DFT results

| Crystal | System | Method | Remark | Quadrupole coupling C_Q of ⁶⁷Zn [MHz] |
|---|---|---|---|---|
| amorphous InGaZnO4 | Zn atom (bonded to 4 O; 3.91 Å from the defect) at an O vacancy holding one H (charge +1; as H on metal; the missing O was bonded to 1 Ga and 2 Zn; nearest metals Ga at 1.7 Å, Zn at 2.2 Å, Zn at 2.3 Å, Ga at 3.2 Å and Ga at 3.4 Å) | LAK on r²SCAN geometries | such values missed their lab check; a learned potential made the glass | 16.5 |